First-principles data

gallium(III) antimonide, interstitial H (H_{i}), +1 charge state, C_3v configuration / HSE06 at r2SCAN's lattice / bond length H-Sb (at the defect, 64-site cell, one k-point): 1.758 Å
adsorbate-free Mo(110), N atom (in C2H6N; bonded to 2 C, and to 2 Mo of the surface) of reacted W(NtBu)2(NMe2)2 (split into C10H24N3W (on Mo) and C2H6N (on Mo)), coverage = 0.65/nm2 / PBEsol ΔSCF on r2SCAN+rVV10 geometries (remark: its lab check passed, but had no case like this; other products may be lower) / core-level N 1s binding energy (from the Fermi level, calibrated to one measured line): 398.69 eV
alpha-aluminum(III) oxide [R-3c, rhombohedral], substitutional Ca impurity at the Al site neighboring the O vacancy (Ca_{Al}–V_{O}), charge state -1 / DFT-r2SCAN (remark: such values missed their lab check) / initial-state O 1s binding-energy shift from the perfect crystal (one atom 2.4 Å from the defect's centre): -0.92 eV / initial-state O 1s binding-energy shift from the perfect crystal (mean over 2 atoms 2.5 Å from the defect's centre, the lower in value of 2 sorts there): -1.18 eV / initial-state O 1s binding-energy shift from the perfect crystal (one atom 2.5 Å from the defect's centre, the higher in value of 2 sorts there): -0.99 eV / initial-state O 1s binding-energy shift from the perfect crystal (mean over 2 atoms 2.7 Å from the defect's centre): -0.18 eV / initial-state O 1s binding-energy shift from the perfect crystal (one atom 2.8 Å from the defect's centre): -0.26 eV / initial-state O 1s binding-energy shift from the perfect crystal (one atom 2.9 Å from the defect's centre): -0.35 eV
B at the symmetric (20-21)[1-210] tilt GB in Ru (hcp), interstitial, 1.39 solute atoms/nm² / DFT-r2SCAN / shortest B-Ru distance: 2.07 Å / Bader charge of the B solute: -0.11 e / expansion normal to the boundary, relative to the clean one: 0.07 Å